Computed values

AgGa2AsTe2 (space group I-4m2); r2SCAN (remark: doubtful: the gap is so narrow that the bands may be inverted); electron effective mass: 0.04 m_e
Ba2P2O7 (space group C2/m); AM05; electron effective mass: 0.49 m_e
Hg3PbS4 (space group P-43m); TPSS; electron effective mass: 0.55 m_e
AuIrSe2 (space group R-3m); PBEsol; electron effective mass: 0.28 m_e